Computed values

compound; symmetry; case; method; remark; result
MoTa₈W₃; Immm; -; SG4; -; enthalpy of formation -0.07 eV atom⁻¹
ZnCd₃STe₃; R3m; under biaxial strain of -1.5% in the (112̄0) plane; r2SCAN; -; lowest optical phonon frequency at Γ (imaginary shown as negative) 23.72 cm^-1
SnGe₂SiS₈; P4̄; -; PBEsol; -; V/N 24.1 Å³ per atom
LiNbO3-type zinc tin trioxide; -; -; PBEsol; -; V/N 11.3 Å³ per atom
Co₃RuY₂; R3̄m; -; r2SCAN; -; total magnetic moment per atom 0.74 μ_B/atom
Al₃AgZr₄; Pmmm; -; SOGGA; -; V/N 18.8 Å³ per atom
Zn4SSe3; I-42m; +2% uniaxial strain along [001]; r2SCAN; -; calculated direct band gap 1.984 eV
SnScTe; P4/nmm; under biaxial strain of -1% in the (001) plane; PBEsol; without LO-TO splitting; top zone-centre optical mode 201 cm^-1
delta-AuSn; P63/mmc; -; HSE06; -; "DOS within ~0.2 eV of EF 0.305 states/eV per atom; Fermi-surface average of vF 12.60 10⁵ m/s"
NiAs-type beryllium selenide; -; -; PBEsol; -; V/N 14.4 Å³ per atom
FeIr3; R-3m; -; TM; -; "DOS within ~0.4 eV of EF 1.091 states/eV per atom; near-EF spin polarization 27.96 %; largest single-site spin moment (m_max) 2.857 Bohr magnetons"
SnPb₂S₂Se; P3m1; -; PET-OMat-S (machine-learned potential); -; bulk modulus B 42 GPa
Zn2ScPd2; C2/m; on the lattice of Mg2ScPd2; HSE06; without LO-TO splitting; top zone-centre optical mode 189 cm^-1
Ag₂WS₄ (silver tetrathiotungstate); I4̄2m; -; r²SCAN+rVV10; -; V/N 24.0 Å³ per atom
Pt₂Ir₂Ba₄C₃N; Fmmm; -; PBEsol; -; V/N 21.1 Å³ per atom
PdCoGe₄; R3̄m; under biaxial strain of -2% in the (0001) plane; PBEsol; -; "DOS within ~0.2 eV of EF 0.359 states/eV per atom; mean in-plane stress (negative in compression) -1.470 GPa"
TaTlK₂Se₄; I4̄2m; -; MACE-MPA-0 (machine-learned potential); -; enthalpy of formation -0.96 eV atom⁻¹
Ba2IrO6; Fm-3m; -; TM; -; enthalpy of formation -1.69 eV atom⁻¹
Ca₂GeTe₃; P3̄m1; -; HSE06; -; calculated direct band gap 2.135 eV
Cu₂Pt₆Ca₃Sr; R3m; -; PET-OMat-S (machine-learned potential); -; enthalpy of formation -0.80 eV atom⁻¹
PdCo₅; P3̄m1; at 10 gigapascals; MVS; -; "DOS within ~0.2 eV of EF 0.959 states/eV per atom; near-EF spin polarization -73.14 %; largest single-site spin moment (m_max) 1.935 Bohr magnetons"
Pb₂SeTe; P4/nmm; under biaxial strain of +1.6% in the (001) plane; SOGGA; -; V/N 31.5 Å³ per atom
Zn4HgSeTe4; I-4; -; PBEsol+D3(BJ); -; mh* (harmonic average over directions) 0.136 m0
Ag₅Cu₂; C2/m; -; PET-OMat-S (machine-learned potential); without LO-TO splitting; top zone-centre optical mode 171 cm^-1